1. Ta2C [P-3m1], Fe on Ta's site: RPBE on r2SCAN geometries magnetic moment of Fe 2.20 μB
2. AlV2C [P6_3/mmc], iron replacing aluminum (Fe_Al): r²SCAN magnetic moment of Fe 2.85 μB, relaxation volume -1.0 Å³, shortest Fe-V distance 2.72 Å, shortest Fe-Al distance 2.82 Å
3. Ti3SiC2 [P6_3/mmc], iron interstitial migration: optB86b-vdW on r2SCAN geometries magnetic moment of Fe (in the lowest state) 0 μB
4. CoSi2 [Fm-3m], iron interstitial migration: RPBE on r2SCAN geometries magnetic moment of Fe (at the transition state) 1.54 μB
5. PtAl2 [Fm-3m], Fe on Pt's site: PBEsol on r2SCAN geometries magnetic moment of Fe 0.37 μB
6. Re [P6_3/mmc], vacancy-mediated migration of iron, substitutional on the Re site, paired with V_Re: PBEsol on r2SCAN geometries magnetic moment of Fe (at the transition state) 0 μB